Computed values

HSE06 on r2SCAN+rVV10 geometries predicts that the RP-type layered perovskite Ba$_{2}$SnO$_{4}$ (zero applied stress) (remark: not checked against measurements) has an energy relative to 1 perovskite BaSnO3 + 1 rock-salt BaO of -454.7 meV per formula unit.